GGA-PBE run on molybdenum disulphide (MoS2), two-dimensional structure, ε_biax = +2.4% in plane finished: E_vac − E_VBM = 5.79 eV
PBE0@PBE run on tungsten telluride (WTe2), two-dimensional structure, ε_biax = -0.8% in plane finished: E_vac − E_VBM = 5.21 eV
LDA run on Ga2TeSe, sheet, +2% uniaxial strain in its plane, at right angles to a shortest lattice vector, other dimensions held (remark: doubtful) finished: E_vac − E_VBM = 5.79 eV
GGA-PBEsol run on Zn2PI, two-dimensional structure (remark: doubtful) finished: E_vac − E_VBM = 3.89 eV
HSE run on WMoS4, two-dimensional structure, in-plane uniaxial ε = +0.75%, ⊥ shortest lattice translation finished: E_vac − E_VBM = 6.28 eV
PBE+D3 run on In2SeS, sheet, +1.2% uniaxial strain along a shortest lattice vector (remark: doubtful) finished: E_vac − E_VBM = 6.11 eV
HSE run on gold monochloride (AuCl), two-dimensional structure, constrained to the AuBr lattice finished: E_vac − E_VBM = 6.58 eV
LDA run on tin(IV) sulfide (SnS2), two-dimensional structure finished: E_vac − E_VBM = 6.88 eV
r2SCAN+D3(BJ) run on InGa5Te6, two-dimensional structure, ε_biax = +1.2% in plane finished: E_vac − E_VBM = 5.37 eV
GGA-PBE run on hafnium diselenide (HfSe2), two-dimensional structure, ε_biax = +1% in plane finished: E_vac − E_VBM = 5.65 eV
GGA-PBEsol run on tungsten disulphide (WS2), two-dimensional structure, ΔL/L_0 = +2% along the in-plane direction orthogonal to a shortest lattice vector, other dimensions clamped finished: E_vac − E_VBM = 5.75 eV
LDA run on InGe2SbS5, two-dimensional structure, ε_biax = +3.6% in plane (remark: doubtful) finished: E_vac − E_VBM = 5.99 eV
vdW-DF-cx run on MgI2, sheet, +1.6% uniaxial strain in its plane, at right angles to a shortest lattice vector, other dimensions held finished: E_vac − E_VBM = 6.28 eV
PW91 run on Bi2Br3I3, two-dimensional structure, in-plane uniaxial ε = +1.2%, ⊥ shortest lattice translation (remark: doubtful) finished: E_vac − E_VBM = 6.82 eV
PW91 run on Ga2Te2ClI, sheet, +3% biaxial strain in its plane (remark: doubtful) finished: E_vac − E_VBM = 5.98 eV
r²SCAN run on gallium(II) selenide (GaSe), two-dimensional structure, uniaxially strained by -1% along a shortest lattice vector finished: E_vac − E_VBM = 6.09 eV